CdHg2S3 in C2, Ga-for-Hg substitution, substituted fraction x = 1/8
functional: BEEF-vdW
substitution energy E_sub: -0.11 eV

MgZn3STe3 in Amm2, Br-for-S substitution, substituted fraction x = 1/4
functional: DFT (PBEsol)
substitution energy E_sub: 0.61 eV

Ru7B3 in P6_3mc, N-for-B substitution, substituted fraction x = 1/12
functional: HSE06 hybrid DFT
remark: doubtful: it includes the strain energy of another functional's geometry
substitution energy E_sub: 2.67 eV

CaSnO3 in R-3, Lu substituting for Ca, 1 in 8
functional: SevenNet-l3i5 (machine-learned potential)
substitution energy E_sub: -1.02 eV

TaB2 in P-3m1, Al substituting for Ta, 1 in 18
functional: HSE06 hybrid DFT
remark: doubtful: it includes the strain energy of another functional's geometry
substitution energy E_sub: 2.15 eV

Ga6AlAs4Sb3 in Cm, Si-for-Sb substitution (site 3 of 3), substituted fraction x = 1/9
functional: DFT (PBEsol)
substitution energy E_sub: 0.47 eV

Ti2Sn in P6_3/mmc, Zn-for-Sn substitution, substituted fraction x = 1/12
functional: DFT-LDA
remark: doubtful: it includes the strain energy of another functional's geometry
substitution energy E_sub: 0.67 eV

monoclinic ZrO2 in P21/c, Cd substituting for Zr, 1 in 8
functional: HSE06 hybrid DFT
remark: doubtful: it includes the strain energy of another functional's geometry
substitution energy E_sub: 12.17 eV

SnTiNb2S8 in C2, Li-for-Sn substitution, substituted fraction x = 1/4
functional: rev-vdW-DF2
remark: doubtful: it includes the strain energy of another functional's geometry
substitution energy E_sub: -1.77 eV

Hf2TaIr in P4/mmm, Pt-for-Ir substitution, substituted fraction x = 1/8
functional: r2SCAN meta-GGA
substitution energy E_sub: -0.23 eV

defect chalcopyrite manganese gallium selenide, Cr-for-Mn substitution, substituted fraction x = 1/5
functional: r²SCAN+rVV10
substitution energy E_sub: 1.15 eV

RuB in P-6m2, Ni substituting for Ru, 1 in 18
functional: r2SCAN meta-GGA
substitution energy E_sub: 1.41 eV

Nb2Mo3N5 in P-6m2, S-for-N substitution (site 3 of 3), substituted fraction x = 1/20
functional: r²SCAN+SOC
remark: doubtful: it includes the strain energy of another functional's geometry
substitution energy E_sub: 1.22 eV

Mg3Cd2ZnTe6 in P-4m2, As-for-Te substitution (site 2 of 3), substituted fraction x = 1/24
functional: SevenNet-0 (machine-learned potential)
substitution energy E_sub: 0.95 eV

Hf2Zn3Ga in Fmmm, Mg substituting for Zn (site 2 of 2), 1 in 18
functional: r2SCAN meta-GGA
substitution energy E_sub: 0.96 eV

pyrite-type palladium pernitride, Ca-for-Pd substitution, substituted fraction x = 1/8
functional: DFT (PBEsol)
remark: doubtful
substitution energy E_sub: -2.42 eV

bixbyite In2O3 in Ia-3, Ge substituting for In (site 1 of 2), 1 in 16
functional: r2SCAN meta-GGA
remark: doubtful
substitution energy E_sub: 1.07 eV

Al4AsSb3 in I-42m, Zn-for-Al substitution (site 1 of 2), substituted fraction x = 1/16
functional: HSE06 hybrid DFT
substitution energy E_sub: 1.03 eV

BiSb3Se6 in P2_1/m, Br-for-Se substitution (site 4 of 6), substituted fraction x = 1/24
functional: r²SCAN+D4
remark: doubtful: it includes the strain energy of another functional's geometry
substitution energy E_sub: 0.00 eV

B2 CoAl in Pm-3m, Zn substituting for Co, 1 in 16
functional: DFT (PBEsol)
substitution energy E_sub: 1.74 eV

Hf6Zr2CN7 in Pmmm, P-for-N substitution (site 5 of 5), substituted fraction x = 1/14
functional: SevenNet-l3i5 (machine-learned potential)
substitution energy E_sub: 2.40 eV

Sc2CoAl4Ge2 in I4/mmm, Cu-for-Ge substitution, substituted fraction x = 1/8
functional: DFT-LDA
remark: doubtful: it includes the strain energy of another functional's geometry
substitution energy E_sub: 1.14 eV

MgAg2SnS4 in P-42m, Zn-for-Ag substitution, substituted fraction x = 1/8
functional: SevenNet-l3i5+D3(BJ) (machine-learned potential)
substitution energy E_sub: -1.08 eV

TiPd2 in I4/mmm, Ni substituting for Pd, 1 in 18
functional: r2SCAN meta-GGA
substitution energy E_sub: 0.53 eV